Calculated properties

Ca4P2O (001) (I4/mmm)/Si (111) (Fd-3m)
functional: r2SCAN+rVV10 with HSE06 band edges
valence band offset Ev(film) − Ev(substrate): -1.29 eV
conduction band offset Ec(film) − Ec(substrate): -0.373 eV

SrCO3 (101) (Pnma)/HfO2 (010) (Pbca)
functional: r2SCAN+rVV10 with HSE06 band edges
valence band offset Ev(film) − Ev(substrate): -0.281 eV
conduction band offset Ec(film) − Ec(substrate): 0.112 eV

K3P (10-10) (P6_3/mmc)/MgAl2Se4 (0001) (R-3m)
functional: r2SCAN+rVV10 with HSE06 band edges
valence band offset Ev(film) − Ev(substrate): 1.66 eV
conduction band offset Ec(film) − Ec(substrate): 0.575 eV

BeAl2O4 (010) (Pnma)/NaI (100) (Fm-3m)
functional: r2SCAN+rVV10 with HSE06 band edges
valence band offset Ev(film) − Ev(substrate): -2.58 eV
conduction band offset Ec(film) − Ec(substrate): 1.36 eV

ZnGa2Te4 (100) (I-4)/ScNiBi (100) (F-43m)
functional: r2SCAN+rVV10 with HSE06 band edges
valence band offset Ev(film) − Ev(substrate): -0.647 eV
conduction band offset Ec(film) − Ec(substrate): 0.687 eV

Sr2ZnN2 (001) (I4/mmm)/Si (100) (Fd-3m), coincidence cell 2
functional: r2SCAN+rVV10 with HSE06 band edges
valence band offset Ev(film) − Ev(substrate): 0.000277 eV
conduction band offset Ec(film) − Ec(substrate): 0.505 eV

Hg3S2Cl2 (100) (I2_13)/CdSe (100) (F-43m)
functional: r2SCAN+rVV10 with HSE06 band edges
valence band offset Ev(film) − Ev(substrate): -1.34 eV
conduction band offset Ec(film) − Ec(substrate): 0.344 eV

MgTe2 (100) (Pa-3)/SrS (100) (Fm-3m)
functional: r2SCAN+rVV10 with HSE06 band edges
valence band offset Ev(film) − Ev(substrate): 0.473 eV
conduction band offset Ec(film) − Ec(substrate): -1.20 eV